First-principles data

bixbyite In2O3 (space group Ia-3), Sc on In's site, on the In site with 6 O neighbours at a mean 2.19 Å, net spin 1 μB at charge +1 and 0 μB at charge 0
functional: DD-r²SCAN
mass-weighted displacement ΔQ between the charge states (+1/0): 3.00 amu^½ Å
largest displacement of an atom between the charge states (+1/0): 0.24 Å

gas-phase dissociative electron attachment e⁻ + GeMeI2 → GeI2 + CH3⁻
functional: r²SCAN-D4//ωB97X-D3(BJ)
remark: not checked against measurements
thermochemical threshold energy at 0 K: 1.51 eV

the gas-phase ion-pair formation e⁻ + RhH(CO) → RhH⁻ + CO⁺ + e⁻
functional: B2GP-PLYP-D3(BJ)//ωB97X-D3(BJ)
remark: not checked against measurements; spin-contaminated
thermochemical threshold energy at 0 K: 15.72 eV

single In atom on suspended single-layer 1H-MoSe2 with one V_Se in the top face, adatom arriving from the upper side, at its relaxed position, 80-atom periodic layer
functional: r²SCAN+rVV10
highest filled level relative to the vacuum (on the atom's side): -5.02 eV
lowest empty level relative to the vacuum (on the atom's side): -4.42 eV

gaseous Al(NH2)2⁺, singlet, cation of: diamidoaluminium
functional: ωB97X-D3(BJ)
Al-N distance (center to ligand): 1.713 Å
N-Al-N angle: 180 degrees

gas-phase formation of MoH(O)Cl3 and SiCl(CH3)3 from MoOCl4 and SiH(CH3)3 via ligand exchange
functional: transition-state theory with Eckart tunneling on ωB97M-V//ωB97X-D3(BJ)
remark: not checked against measurements
log10 of the rate constant in cm³ molecule⁻¹ s⁻¹ (100 °C, high-pressure limit): -21.2
log10 of the rate constant in cm³ molecule⁻¹ s⁻¹ (200 °C, high-pressure limit): -19.8
log10 of the rate constant in cm³ molecule⁻¹ s⁻¹ (300 °C, high-pressure limit): -19.0
log10 of the rate constant in cm³ molecule⁻¹ s⁻¹ (400 °C, high-pressure limit): -18.3

aqueous [MoOF3(OH)(H2O)] complex, dist. oct., spin mult. 1
functional: ωB97M-V/SMD//B3LYP-D4 with no outer waters
intrinsic atomic orbital charge on Mo: 2.11 e
mean intrinsic atomic orbital charge per F ligand: -0.52 e
intrinsic atomic orbital charge on the oxo ligand: -0.43 e
intrinsic atomic orbital charge on the water ligand: 0.12 e
intrinsic atomic orbital charge on the hydroxide ligand: -0.24 e
intrinsic atomic orbital charge on the most positive H: 0.440 e

Cu on an interfacial Si site (coincidence interface, Si-terminated CoSi2(111) / β-Si3N4(0001)), solute replacing Si, d = 2.3 Å from the interface plane, solute density 1/0.49 nm⁻², coincidence cell 4:1, twist 0°, ε(Si3N4) = -1.2%, -1.2%
functional: r²SCAN
remark: not checked against measurements; an idealized interface, with no sites tried inside the Si3N4
segregation energy from a substitutional site in bulk CoSi2 (negative if bound): -0.46 eV